Simulation summary

Compound	Method	Remark	Result	experiment
P63mc AlN(0001)B on P63mc ZnO(0001)A, fit 3	r2SCAN+rVV10 with HSE06 band edges	-	barrier height for holes going from AlN to ZnO -0.696 eV; barrier height for electrons going from ZnO to AlN 2.43 eV	the interface of AlN with ZnO: valence band offset 0.4 eV (in size, film, ZnO grown by plasma-enhanced MBE, XPS), conduction band offset 3.3 eV (AlN's edge is the higher, film, ZnO grown by plasma-enhanced MBE, XPS)
TiAl(001)/HgF₂(111) stack	r2SCAN+rVV10 with HSE06 band edges	this method failed a lab check: a barrier's change between two metals on one substrate	n-type Schottky barrier -0.0418 eV; p-type Schottky barrier 2.53 eV	-